Simulation summary

Compound; Case; Functional; Remark; Shortest Ru–Ru bond length [Å]; d_max(Ru–Ru) [Å]; Distance from surface Ru to the bonded Cl atom of the adsorbate [Å]; Distance from surface Ru to the bonded Si atom of the adsorbate [Å]
Ru(0001) (clean surface); "surface Ru atom (bonded to 9 Ru, and to Cl and Si of the adsorbate; level with the adsorbate-free surface's top heavy atom) beside reacted SiCl4 (split into Cl3Si (on Ru) and Cl (on Ru)), θ = 0.99 nm⁻²"; r2SCAN+rVV10; other products may be lower; 2.59; 2.77; 2.52; 2.94